{"compound": "amorphous InGaZnO₄ (a-InGaZnO₄)", "system": "O atom (bonded to 3 In and 1 Ga; 3.43 Å from the defect) at interstitial H (charge -1; as a hydroxyl; nearest metals Ga at 2.2 Å, Ga at 2.5 Å, Ga at 2.7 Å, Zn at 2.8 Å and In at 3.0 Å)", "method": "DFT-r2SCAN", "remark": "not checked against measurements; a learned potential made the glass; metals trap two of the electrons, and in HSE06 such forms are almost never as stable as charge +1; includes a lasting rearrangement of the glass; without the cell's charged background, about 0.2 eV higher per unit of positive charge; with the core hole its sign may differ", "initial-state O 1s core-level binding energy shift relative to the O average in the defect-free film [eV]": 0.10, "O 1s binding energy shift in the initial-state approximation, relative to the same atom without the defect [eV]": -0.14}